First-principles data

We ran r²SCAN on F trapped at a vacancy in hexagonal hafnium metal (Hf) (No. 194) (vacancies in equilibrium, under 1 bar of F2, if no compound forms) (remark: not checked against measurements; beyond the dilute limit, so only a formal value) and found that its common logarithm of the equilibrium F-to-host atom ratio in solid solution at 100 °C is 24.9, its common logarithm of the equilibrium F-to-host atom ratio in solid solution at 400 °C is 12.4 and its common logarithm of the equilibrium F-to-host atom ratio in solid solution at 800 °C is 6.6.
When fluorine in an interstitial position in hexagonal zirconium boride (ZrB2) (No. 191) (under 1 bar of F2, if no compound forms) is calculated with r2SCAN+rVV10 on rescaled r2SCAN geometries (remark: not checked against measurements), the common logarithm of the equilibrium F-to-host atom ratio in solid solution at 100 °C is -40.0, the common logarithm of the equilibrium F-to-host atom ratio in solid solution at 400 °C is -24.4 and the common logarithm of the equilibrium F-to-host atom ratio in solid solution at 800 °C is -17.1.